Computed values

Q: What does PBE give for orthorhombic Pt1 Si1 Ti1 in Pnma?
A: The density is 10.01 g/cm³, the energy above competing phases is -208 meV/atom, the cohesive energy is 6.14 eV/atom and the states at Fermi level is 0.18 per eV per atom.

Task: estimate the r2SCAN result for WBeB4 in P6/mmm.
Answer: formation energy -0.03 eV per atom

Task: estimate the HSE06 result for orthorhombic Cu1 Na1 S3 Sn1 in Cmcm.
Answer: calculated band gap 0.49 eV

Q: What does r2SCAN give for orthorhombic Pd3 Si2 Y1 in Imma?
A: The density is 7.77 g/cm³, the energy above competing phases is 95 meV/atom, the cohesive energy is 5.12 eV/atom and the states at Fermi level is 0.47 per eV per atom.

Task: estimate the r2SCAN result for trigonal Cr2 O6 W1 in P-31m.
Answer: largest atomic moment 2.30 μB, magnetisation 0.00 T and lead of parallel spins over the best other order -113 meV per magnetic atom
As measured, Cr2 O6 W1 (P42/mnm) has an ordered moment of 2.14 μB (for Cr, 4.2 K).

Q: What does r2SCAN give for rhombohedral Ir1 Na1 O6 Sr3 in R-3c?
A: The calculated band gap is 0.00 eV.

Task: estimate the r2SCAN+rVV10 result for trigonal In2 S6 Zn3 in P3m1.
Answer: density 4.38 g/cm³, energy above competing phases 78 meV/atom and cohesive energy 3.43 eV/atom
Experimentally, In2 S6 Zn3 (hexagonal) has a density of 4.23 g/cm³.

Q: What does isotropic Eliashberg theory in r2SCAN give for cubic Ca2 Li1 Zn1 in Fm-3m?
A: The superconducting temperature by isotropic Eliashberg theory in r2SCAN is 0.1 K.

Task: estimate the PBE result for PdPb5Bi4 in I4/m.
Answer: formation energy -0.04 eV per atom

Task: estimate the spin-polarised G₀W₀@HSE06 (with PBE+U's spin-orbit coupling added) result for rhombohedral Cu1 F6 Fe1 in R-3 (start: HSE06).
Answer: band gap by G0W0 from HSE06 with spin-orbit coupling 4.41 eV, splitting of the conduction edge between the spins by G0W0 from HSE06 with spin-orbit coupling 2.48 eV and margin from the conduction edge up to the lowest empty d level by G0W0 from HSE06 with spin-orbit coupling 0.00 eV

Q: What does r2SCAN give for monoclinic ordered Cs0.75K0.25O in Pm?
A: The magnetic moment is 0.00 μB per atom.

Q: What does r2SCAN give for MgFeCo2 in Fm-3m (species: Be)?
A: The energy given off on taking up solid Be is 0.36 eV per Be atom and the mass that the first step takes up as Be is 4.2 %.

Q: What does r2SCANh give for Li7N2Cl in Cmmm?
A: The volume is 11.6 Å³ per atom.

Task: estimate the PBE against the same mixture result for orthorhombic Fe4 K1 Se4 in Amm2 (compare: mixture).
Answer: energy in PBE above the mixture of its competing phases 41 meV per atom

Task: estimate the r2SCAN result for Rh9Cu in R-3m.
Answer: density 12.13 g/cm³, energy above competing phases 13 meV/atom, cohesive energy 5.27 eV/atom and states at Fermi level 1.15 per eV per atom

Task: estimate the HSE06 result for tetragonal ordered K1.5Na0.5O in P42/mcm.
Answer: calculated least direct gap 3.04 eV, density 2.40 g/cm³ and energy above competing phases 45 meV/atom